First-principles data

Task: estimate the r2SCAN meta-GGA result for a vacancy of O next to interstitial H in MgO (Fm-3m) (charge +1) (remark: such values missed their lab check, which had only other elements; the H fills the vacancy; the frozen core may make Mg's shifts 10 to 20% too large).
Answer: Mg 2p binding-energy shift from the defect-free crystal in the initial-state approximation (average of 6 atoms 2.2 Å from the defect center) 0.64 eV